{"compound": "NiInO3", "space_group": "R3", "method": "r2SCAN+U", "enthalpy of formation [eV per atom]": -1.35}
{"compound": "NiCoMnMo4B7N7SeS7Cl6", "space_group": "P-3, no. 147", "method": "r2SCAN+rVV10", "volume [A^3/atom]": 16.1}
{"compound": "Sr3Nb2As4", "space_group": "Pmc2_1, no. 26", "method": "r2SCAN", "enthalpy of formation [eV per atom]": -1.02}
{"compound": "Fe9Ga7", "space_group": "Cmmm, no. 65", "method": "r2SCAN", "magnetization M [Bohr magnetons per atom]": 0.00}
{"compound": "Ca2YP", "space_group": "P4mm", "method": "r2SCAN", "remark": "the magnetic order is undecided", "magnetization M [Bohr magnetons per atom]": 0.09}
{"compound": "Li2MoTe3", "space_group": "Amm2, no. 38", "method": "r2SCAN", "maximum local magnetic moment [Bohr magnetons]": 1.11, "magnetisation μ_0M [T]": 0.00, "absolute value of the spin polarization at E_F [%]": 0.00, "energy of the lowest non-ferromagnetic order relative to the ferromagnetic state [meV per magnetic atom]": -44}
{"compound": "BaIn2BiSb", "space_group": "R-3m, no. 166", "system": "(01-12) face", "method": "r2SCAN+rVV10", "WF [eV]": 3.55}
{"compound": "Mo4RhB4", "space_group": "C2/m, no. 12", "method": "r2SCAN", "enthalpy of formation [eV per atom]": -0.46}
{"compound": "W2RuSi3", "space_group": "Pnma", "method": "r2SCAN", "volume [A^3/atom]": 14.5}
{"compound": "NaMnTe2", "space_group": "R-3m, no. 166", "method": "r2SCAN", "density ρ [g cm⁻³]": 5.10, "atomization energy per atom [eV per atom]": 2.93, "DOS at E_F [per eV per atom]": 0.406, "expt.": "NaMnTe2 (P3m1): density = 4.068 g/cm³ (single crystal, X-ray density, single-crystal X-ray diffraction)"}
{"compound": "MgGeO3", "space_group": "C2/m, no. 12", "method": "DD-RSH-CAM with spin-orbit coupling", "calculated DD-RSH-CAM E_g(min. direct) − E_g(fundamental) [eV]": 0.04}
{"compound": "Al4Nb3O13F", "space_group": "P3", "method": "HSE06", "calculated band gap E_g [eV]": 4.92}
{"compound": "BiTi2O6", "space_group": "P-1, no. 2", "method": "r2SCAN+rVV10", "density ρ [g cm⁻³]": 6.04, "signed distance to the hull of all other phases (positive above) [meV atom⁻¹]": 18, "atomization energy per atom [eV per atom]": 5.92}
{"compound": "Cs6MgGe6Si2", "space_group": "Fmm2, no. 42", "method": "HSE06", "calculated direct gap E_g^dir [eV]": 1.95, "calculated E_gap with SO coupling [eV]": 1.93, "signed distance to the hull of all other phases (positive above) [meV atom⁻¹]": 15}
{"compound": "ScVAsSe2", "space_group": "P21/m", "method": "r2SCAN+rVV10", "density ρ [g cm⁻³]": 5.24, "signed distance to the hull of all other phases (positive above) [meV atom⁻¹]": 59, "atomization energy per atom [eV per atom]": 4.81, "DOS at E_F [per eV per atom]": 0.19}
{"compound": "fluorite-type PtGa2", "space_group": "Fm-3m", "method": "PBEsol", "B_0 [GPa]": 133}